Simulation summary

Calculations on BaCaAl4Se4Te4 (C222, #21) with r²SCAN (remark: doubtful: the cell and its end members may not have kept one structure) yield an energy of mixing from BaAl2Se2Te2 and CaAl2Se2Te2 in the Cccm structure of 2.214 meV/atom.